First-principles data

PBEsol on HSE06 geometries gives O replacing As complexed with B replacing Ga in zinc blende GaAs (charge 0, spin 1/2, about C3v symmetry, nucleus: As with 1 B at 2.06 Å and 3 Ga at 2.47 to 2.49 Å, 2.06 Å from the atom with the most spin, mean of 3 alike) (remark: this charge is never the stable one; the isotropic part lacks core polarization; in a test radical the isotropic part was over 25% off the all-electron value) a Fermi contact hyperfine constant of ⁷⁵As of -18.2 MHz and an axial hyperfine interaction parameter b for ⁷⁵As (where A∥ = a + 2b) of 2.00 MHz.